{"formula": "Rb2HfS3", "sg": "Cmcm", "xc": "hybrid DFT (HSE06)", "calculated band-gap energy [eV]": 2.83}